Simulation summary

1. Zn₂SnO₄ (P₄₁₂₂) with a 6.25% Mo fraction on the Sn sublattice (7.7×10²⁰ cm⁻³), periodic dopants in the neutral charge state, lattice vectors of the r2SCAN-relaxed undoped host, spin-orbit effects omitted: TASK on r2SCAN geometries (remark: not checked against measurements) mean position of the majority-spin Mo d resonance in the conduction band with respect to the valence band top 6.22 eV, E_min(Mo d, majority spin, CB) − E_VBM 6.05 eV, top of the majority-spin Mo d level in the conduction band above the valence band edge 6.53 eV, percent occupancy of the majority-spin Mo d resonant level in the conduction band 0.0 %, share on Mo of the majority-spin Mo d level in the conduction band 33 %